Ti4NiC2 (space group Cmcm) was studied in DFT (r2SCAN), where its total magnetic moment per atom equals 0.0 μB per atom.
B4CrY (space group Pbam) was studied in DFT-PBEsol, where its total magnetic moment per atom equals 0.0 μB per atom.
Nb4SiSb2 (space group I4/mcm) was studied in r²SCAN+rVV10, where its total magnetic moment per atom equals 0.0 μB per atom.
Ge3O6W (space group C2/c) was studied in r²SCAN+rVV10, where its total magnetic moment per atom equals 0.0 μB per atom.
CoPd5 (space group Cmmm) was studied in DFT (r2SCAN), where its total magnetic moment per atom equals 0.7 μB per atom.
Within DFT (r2SCAN), CuNa2P (space group Cmcm) is found to have a total magnetic moment per atom of 0.0 μB per atom.
Within DFT (r2SCAN), PdPt2Sb2 (space group R-3m) is found to have a total magnetic moment per atom of 0.0 μB per atom.
O2Rb2Sn (space group P212121) was studied in HSEsol, where its total magnetic moment per atom equals 0.0 μB per atom.
Within r²SCAN+rVV10, MgTe4Zn3 (space group I-42m) is found to have a total magnetic moment per atom of 0.0 μB per atom.
Within DFT (r2SCAN), Ca2O3Zn (space group Cmc21) is found to have a total magnetic moment per atom of 0.0 μB per atom.
Within DFT (r2SCAN), Mg2GaPN4 (space group Pmn21) is found to have a total magnetic moment per atom of 0.0 μB per atom.
Ba3Bi2O14V3 (space group P-1) was studied in DFT (r2SCAN), where its total magnetic moment per atom equals 0.0 μB per atom.